Calculated properties

Crystal  Case  Theory  Remark  Result
excess Bi atom in non-crystalline Ti42Si8N50  seeded in the largest open-volume sites and relaxed, site-averaged  r²SCAN  a learned potential made the glass  Bader partial charge of bismuth at the transition state of the lowest-activation-energy hop -0.27 e; QTAIM atomic volume of Bi at the saddle point of the hop with the smallest migration barrier 30.3 Å³; Bi magnetic moment at the saddle point of the easiest hop 0 μB; d_min(Bi–X), X = any atom, at the lowest-energy-barrier saddle point 2.48 Å
interstitial oxygen near the interface between amorphous Al2O3 and monolayer MoS2  2.1 Å into amorphous Al2O3 from interface 1, bonded to 1 Al + 1 O at charge +2 and to 2 Al + 1 H at charge -2  HISS  one site in one model; includes a wider rearrangement of the stack; not converged with the cell's size; an unsure charge correction; the same calculation in HSE06 missed its lab check  CTL (+2/0) referenced to the VBM of single-layer MoS2 0.59 eV
gas-phase insertion reaction of SiHCl with AlH(CH3)2 giving Al(SiH2Cl)(CH3)2  -  collision theory for hard spheres 5 Å across  not checked against measurements; no saddle was found, and the real rate may be far lower; may be far slower at low pressure  decadic logarithm of an upper limit on the reaction rate constant in cm³ per molecule per second at 100 °C in the high-pressure limit -9.4; decadic logarithm of an upper limit on the reaction rate constant in cm³ per molecule per second at 200 °C in the high-pressure limit -9.3; decadic logarithm of an upper limit on the reaction rate constant in cm³ per molecule per second at 300 °C in the high-pressure limit -9.3; decadic logarithm of an upper limit on the reaction rate constant in cm³ per molecule per second at 400 °C in the high-pressure limit -9.3
a-Si3N4 whose surface holds 4.3 F and 4.3 NH per nm²  surface N atom (bonded to H and Si, and to O of the adsorbate; 0.1 Å below the adsorbate-free surface's top heavy atom) beside reacted O2 (split into O (on N) and O (on Si)), coverage 0.86 × 10¹⁴ cm⁻²  HSE06 ΔSCF on r²SCAN+rVV10 geometries  its lab check passed, but had no case like this; one small patch, and a learned potential made the glass; the surface is metastable, as it has a lower form; other products may be lower  N 1s core-level binding energy (CLBE, from the surface's pre-adsorption vacuum level, aligned to one measured peak) 405.15 eV; N 1s core-level shift with respect to the substrate line 2.24 eV
reaction IrCp(CO)2* → Ir(cyclo[CCHCHCHCH])(CO)2* + H* on Ir(111) precovered with 1.9 (Cp) per nm²  supercell area of 1.61 nm²  harmonic transition-state theory on r²SCAN+rVV10//rev-vdW-DF2  the same calculation in rev-vdW-DF2 missed its lab check on clean surfaces' barriers; the layer has a lower arrangement that the search missed; may be too fast, as any rise to the separated fragments isn't counted  log10 of the reactive sticking coefficient at 300 °C, neglecting site blocking by the layer 0.0
amorphous In-Ga-Zn oxide (In:Ga:Zn = 3:1:1)  O atom (bonded to 3 In and 1 Ga; 2.67 Å from the defect) at an O vacancy holding one H (charge -1; as H on metal; the missing O was bonded to 4 In; nearest metals In at 2.2 Å, In at 2.3 Å, In at 2.5 Å, In at 2.6 Å and Ga at 3.5 Å)  HSE06 on r²SCAN geometries  such values missed their lab check; a learned potential made the glass; it may ionize in a larger cell; metals trap two of the electrons, and in HSE06 such forms are almost never as stable as charge +1; the sign means little, as η is near 1  ¹⁷O quadrupolar coupling constant C_Q -3.55 MHz
free-standing (111) slab of nonpolar orthorhombic (Pbcn) Hf0.5Zr0.5O2 with 8 cation layers  4.9 x 5.7 x 5.2 Å reference cell for hkl, interleaved Hf and Zr planes, uncovered surfaces  r²SCAN+rVV10  not checked against measurements; it may have no barrier to the lower form; only metastable  mean Bader charge of the cations in cation layer 1 from the higher-vacuum-level face 2.62 e; mean Bader charge of the cations in cation layer 2 from the higher-vacuum-level face 2.68 e; mean Bader charge of the cations in cation layer 3 from the higher-vacuum-level face 2.68 e; mean Bader charge of the cations in cation layer 4 from the higher-vacuum-level face 2.68 e; mean Bader charge of the cations in cation layer 5 from the higher-vacuum-level face 2.68 e; mean Bader charge of the cations in cation layer 6 from the higher-vacuum-level face 2.68 e
Rh(hfac)(CO)2* → Rh(CO)2* + hfac* on the Rh(100) surface  hfac: hexafluoroacetylacetonate  harmonic transition-state theory on RPBE//rev-vdW-DF2  the saddle has no imaginary mode on a rigid slab; the barrier may be too low, as DFT didn't follow the whole path  log10 of the forward rate constant in s⁻¹ at 200 °C 4.2; log10 of the forward rate constant in s⁻¹ at 300 °C 5.8; log10 of the forward rate constant in s⁻¹ at 400 °C 7.0; log10 of the reverse reaction rate per site in s⁻¹ at unit coverages and 300 °C 3.5; log₁₀ of the surface reaction probability per collision from the gas phase at 300 °C -1.6
shorted FeCAP made of (001)-oriented Pca21 Hf0.5Zr0.5O2 and (111)-oriented, titanium-terminated TiN electrodes  8 cation planes thick, ordered alloy, rock-salt TiN strained to fit the film, abrupt single-domain model, polarization counted from cubic fluorite, polarized from bottom to top, with one added H atom in the top electrode, one per 79 Å², neutral cell  spin-polarized r²SCAN+rVV10 on geometries relaxed without spin  not checked against measurements; the film became distorted at an interface  ΔEf(added H), H2 reference at 0 K, uncorrected 2.06 eV
GaAs  iridium-on-gallium substitution (Ir_Ga)  r²SCAN with HSE06 band edges  unreliable, as a larger cell changes the relaxation energy greatly  E_rel (e⁻ capture at q = +1) 0.25 eV
the reaction AlF2* → AlF* + F* on Al/Ru-terminated RuAl(110)  -  rev-vdW-DF2  -  TS Al···F distance (bond cleavage) 2.72 Å; ν_imag of the transition state (magnitude, slab frozen) 104 cm^-1; q_ads(TS), net Bader charge 0.10 e; zero-point energy correction to the forward activation energy -0.02 eV
reaction Pt(MeCp)* → Pt(cyclo[C(CH2)CHCHCHCH])* + H* on Pt(111)  -  rev-vdW-DF2  this method puts whole depositions too far uphill; an adsorbate's ring lies on the surface, and has nearly left its metal  reaction energy for separately adsorbed reactants and products -0.06 eV